r²SCAN run on B1 C1 Ti2 (space group C2/m), (4 0 -3) slab finished: E_surf = 2.40 J m-2
r2SCAN+rVV10 run on K2HgTe2 (space group I-42d), (101) surface finished: E_surf = 0.34 J m-2
r²SCAN run on Be4 N4 Si1 (space group P-43m), (1 1 0) slab finished: E_surf = 2.06 J m-2
r²SCAN run on Co1 Cu6 Pd1 (space group Fm-3m), (1 1 1) slab finished: E_surf = 1.59 J m-2
r²SCAN run on Cu1 Fe1 Pt2 (space group I4/mmm), (1 1 0) slab finished: E_surf = 2.28 J m-2
r2SCAN+rVV10 run on Br1 I6 Nb3 Te1 (space group P3m1), (11-20) slab finished: E_surf = 0.56 J m-2
r²SCAN run on B1 Cs1 O2 (space group I4/mcm), (1 0 0) slab finished: E_surf = 0.20 J m-2
r²SCAN run on NiTi7N8 (space group P21/m), (102) surface finished: E_surf = 1.34 J m-2
r²SCAN run on C5 Mo2 Ta5 (space group I4/mmm), (0 0 1) slab finished: E_surf = 1.77 J m-2
r2SCAN+rVV10 run on Sb2 Sn1 Zn2 (space group Cmcm), (1 3 0) slab finished: E_surf = 0.55 J m-2
r2SCAN+U run on Fe2 Mn1 O6 Tc1 (space group R3), (01-12) slab (remark: may be polar) finished: E_surf = 1.53 J m-2
r²SCAN run on K1 Na1 O6 Tc2 (space group Fm-3m), (2 1 1) slab finished: E_surf = 0.89 J m-2